{"compound": "zirconium nitride (10-10) surface", "space_group": "P6_3/mmc, hexagonal", "system": "slab thickness = 8.2 Å", "method": "PBEsol", "work function Φ [eV]": 4.0, "measured": "ZrN (Fm-3m): work function 3.9 eV"}
{"compound": "IGZO (11-20) surface", "space_group": "R3m, rhombohedral", "system": "slab thickness = 8.2 Å", "method": "r²SCAN+D3(BJ)", "electron affinity [eV]": 4.3}